DFT results

Formula; System; Theory; Remark; Result
amorphous InGaZnO4; "Zn atom (bonded to 4 O; 3.55 Å from the defect) at an O vacancy holding one H (charge -1; as H on metal; the missing O was bonded to 2 Ga and 1 Zn; nearest metals Ga at 1.9 Å, Zn at 2.1 Å, Ga at 2.7 Å, Ga at 3.1 Å and Zn at 3.4 Å)"; LAK on r²SCAN geometries; "such values missed their lab check; a learned potential made the glass; it may ionize in a larger cell; metals trap two of the electrons, and in HSE06 such forms are almost never as stable as charge +1"; ⁶⁷Zn NMR quadrupolar coupling parameter C_Q 32.5 MHz
a-InGaZnO (In:Ga:Zn = 1:1:2); "Zn atom (bonded to 4 O; 2.34 Å from the defect) at interstitial H (charge -1; as H on metal; nearest metals Zn at 1.7 Å, In at 2.1 Å, Zn at 2.3 Å, Ga at 2.6 Å and In at 3.2 Å)"; HSE06 on r²SCAN geometries; "such values missed their lab check; a learned potential made the glass; usually not the lowest form at this charge; the sign means little, as η is near 1"; ⁶⁷Zn NMR quadrupolar coupling parameter C_Q 21.9 MHz
amorphous In-Zn oxide (In:Zn = 1:3); Zn atom (bonded to 4 O at 1.92 to 2.05 Å), defect-free, quenched sample 1; r²SCAN with semicore states; "such values missed their lab check; a learned potential made the glass"; ⁶⁷Zn NMR quadrupolar coupling parameter C_Q 17.7 MHz
a-InGaZnO (In:Ga:Zn = 3:1:2); "Zn atom (bonded to 4 O; 3.05 Å from the defect) at an O vacancy holding one H (charge -1; as H on metal; the missing O was bonded to 2 In and 2 Zn; nearest metals In at 1.3 Å, In at 1.7 Å, In at 2.8 Å, Zn at 3.8 Å and Ga at 3.8 Å)"; r2SCAN meta-GGA; "such values missed their lab check; a learned potential made the glass; metals trap two of the electrons, and in HSE06 such forms are almost never as stable as charge +1"; "⁶⁷Zn NMR quadrupolar coupling parameter C_Q 15.9 MHz; asymmetry parameter η of the electric field gradient tensor 0.45"
amorphous In-Zn-O with In:Zn = 1:2; "Zn atom (bonded to 4 O; 3.91 Å from the defect) at interstitial H (charge +1; as a hydroxyl; nearest metals Zn at 2.4 Å, Zn at 2.6 Å, Zn at 2.6 Å, Zn at 2.6 Å and Zn at 2.7 Å)"; LAK on r²SCAN geometries; "such values missed their lab check; a learned potential made the glass; the structure isn't a minimum in HSE06"; ⁶⁷Zn NMR quadrupolar coupling parameter C_Q -21.5 MHz
amorphous In-Ga-Zn oxide (In:Ga:Zn = 1:1:4); "Zn atom (bonded to 4 O; 3.37 Å from the defect) at interstitial H (charge +1; as a hydroxyl; nearest metals Zn at 2.3 Å, Zn at 2.4 Å, Zn at 2.4 Å, Zn at 2.6 Å and Zn at 2.7 Å)"; r2SCAN meta-GGA; "such values missed their lab check; a learned potential made the glass; includes a lasting rearrangement of the glass"; "⁶⁷Zn NMR quadrupolar coupling parameter C_Q 42.5 MHz; asymmetry parameter η of the electric field gradient tensor 0.26"
amorphous In-Ga-Zn oxide (In:Ga:Zn = 2:1:2); Zn atom (bonded to 4 O at 1.90 to 2.07 Å), defect-free, quenched sample 4; LAK on r²SCAN geometries; "such values missed their lab check; a learned potential made the glass"; ⁶⁷Zn NMR quadrupolar coupling parameter C_Q -24.0 MHz
a-InGaZnO (In:Ga:Zn = 1:2:1); "Zn atom (bonded to 4 O; 3.62 Å from the defect) at an O vacancy holding two H (charge +2; as one H on metal and a hydroxyl; the missing O was bonded to 1 In, 2 Ga and 1 Zn; nearest metals Ga at 1.7 Å, Ga at 2.2 Å, In at 2.4 Å, Zn at 2.5 Å and Zn at 3.6 Å)"; LAK on r²SCAN geometries; "such values missed their lab check; a learned potential made the glass"; ⁶⁷Zn NMR quadrupolar coupling parameter C_Q -21.7 MHz
amorphous Ga-Zn-O with Ga:Zn = 1:2; "Zn atom (bonded to 4 O; 2.15 Å from the defect) at an O vacancy (charge +2; the missing O was bonded to 2 Ga and 2 Zn; nearest metals Zn at 1.6 Å, Zn at 2.1 Å, Ga at 2.4 Å, Ga at 2.9 Å and Zn at 3.1 Å)"; HSE06 on r²SCAN geometries; "such values missed their lab check; a learned potential made the glass; includes a lasting rearrangement of the glass"; ⁶⁷Zn NMR quadrupolar coupling parameter C_Q 39.4 MHz
a-InGaZnO (In:Ga:Zn = 2:2:1); Zn atom (bonded to 3 O at 1.88 to 1.98 Å), non-defective cell, melt-quench realization 3; HSE06 on r²SCAN geometries; "such values missed their lab check; a learned potential made the glass"; ⁶⁷Zn NMR quadrupolar coupling parameter C_Q 47.1 MHz
amorphous In-Zn-O with In:Zn = 1:5; Zn atom (bonded to 4 O at 1.90 to 2.02 Å), non-defective cell, melt-quench realization 2; LAK on r²SCAN geometries; "such values missed their lab check; a learned potential made the glass"; ⁶⁷Zn NMR quadrupolar coupling parameter C_Q 20.0 MHz
a-InGaZnO (In:Ga:Zn = 1:3:6); "Zn atom (bonded to 4 O; 2.56 Å from the defect) at an O vacancy (charge 0; the missing O was bonded to 1 Ga and 2 Zn; nearest metals Ga at 1.5 Å, Zn at 1.6 Å, Zn at 2.6 Å, Ga at 2.9 Å and Zn at 3.7 Å)"; r2SCAN meta-GGA; "such values missed their lab check; a learned potential made the glass; includes a lasting rearrangement of the glass"; "⁶⁷Zn NMR quadrupolar coupling parameter C_Q -32.7 MHz; asymmetry parameter η of the electric field gradient tensor 0.47"
a-InGaZnO (In:Ga:Zn = 5:1:6); "Zn atom (bonded to 4 O; 3.66 Å from the defect) at an O vacancy holding one H (charge -1; as H on metal; the missing O was bonded to 3 In; nearest metals In at 1.9 Å, In at 2.2 Å, In at 2.4 Å, In at 2.5 Å and Ga at 3.6 Å)"; LAK on r²SCAN geometries; "such values missed their lab check; a learned potential made the glass; it may ionize in a larger cell; metals trap two of the electrons, and in HSE06 such forms are almost never as stable as charge +1; includes a lasting rearrangement of the glass"; ⁶⁷Zn NMR quadrupolar coupling parameter C_Q 14.8 MHz
a-InGaZnO (In:Ga:Zn = 1:3:2); "Zn atom (bonded to 4 O; 3.30 Å from the defect) at interstitial H (charge +1; as a hydroxyl; nearest metals Ga at 2.4 Å, In at 2.7 Å, In at 2.7 Å, Ga at 3.0 Å and Zn at 3.3 Å)"; HSE06 on r²SCAN geometries; "such values missed their lab check; a learned potential made the glass"; ⁶⁷Zn NMR quadrupolar coupling parameter C_Q 17.8 MHz
amorphous Ga-Zn oxide (Ga:Zn = 5:1); "Zn atom (bonded to 4 O and 1 H; to 5 O without the defect; 2.11 Å from the defect) at an O vacancy holding two H (charge +2; as one H on metal and a hydroxyl; the missing O was bonded to 2 Ga and 2 Zn; nearest metals Ga at 1.8 Å, Zn at 2.2 Å, Ga at 2.3 Å, Zn at 2.5 Å and Ga at 3.2 Å)"; HSE06 on r²SCAN geometries; "such values missed their lab check; a learned potential made the glass"; ⁶⁷Zn NMR quadrupolar coupling parameter C_Q 12.7 MHz
a-InGaZnO (In:Ga:Zn = 2:3:1); "Zn atom (bonded to 4 O; 3.77 Å from the defect) at an O vacancy (charge 0; the missing O was bonded to 1 In and 3 Ga; nearest metals In at 1.8 Å, Ga at 2.0 Å, Ga at 2.3 Å, Ga at 2.3 Å and Zn at 3.5 Å)"; LAK on r²SCAN geometries; "such values missed their lab check; a learned potential made the glass"; ⁶⁷Zn NMR quadrupolar coupling parameter C_Q -27.9 MHz
amorphous In-Zn-O with In:Zn = 5:1; "Zn atom (neighbours O at 1.96, 2.02 and 2.08 Å; H at 1.68 Å; nearest metal Zn at 2.79 Å; 1.68 Å from the defect) at an O vacancy holding one H (charge +1; as H on metal; the missing O was bonded to 4 In and 1 Zn; nearest metals Zn at 1.9 Å, In at 2.4 Å, In at 2.6 Å, In at 2.8 Å and In at 2.8 Å)"; LAK on r²SCAN geometries; "such values missed their lab check; a learned potential made the glass"; "⁶⁷Zn NMR quadrupolar coupling parameter C_Q 21.0 MHz; asymmetry parameter η of the electric field gradient tensor 0.51"
a-InGaZnO (In:Ga:Zn = 4:1:1); "Zn atom (bonded to 4 O; 3.74 Å from the defect) at an O vacancy (charge 0; the missing O was bonded to 1 In, 1 Ga and 2 Zn; nearest metals Ga at 1.6 Å, In at 1.7 Å, Zn at 2.4 Å, Zn at 2.5 Å and Zn at 3.5 Å)"; r2SCAN meta-GGA; "such values missed their lab check; a learned potential made the glass"; "⁶⁷Zn NMR quadrupolar coupling parameter C_Q 28.4 MHz; asymmetry parameter η of the electric field gradient tensor 0.61"
amorphous In-Zn-O with In:Zn = 2:1; "Zn atom (bonded to 4 O; 2.32 Å from the defect) at interstitial H (charge +1; as a hydroxyl; nearest metals Zn at 2.3 Å, In at 2.6 Å, In at 2.6 Å, Zn at 2.6 Å and In at 2.9 Å)"; HSE06 on r²SCAN geometries; "such values missed their lab check; a learned potential made the glass"; ⁶⁷Zn NMR quadrupolar coupling parameter C_Q -12.0 MHz